r2SCAN+rVV10 run on near-interface Sn-Al bond in amorphous Al2O3/SnO(001), 0.7 Å into the SnO from interface 1, at a site bonded to 1 Al + 4 O, Fermi level at the VBM of SnO (remark: one site in one model; not checked against measurements) finished: formation energy for charge 0 with the neutral as-built site as zero = 0.00 eV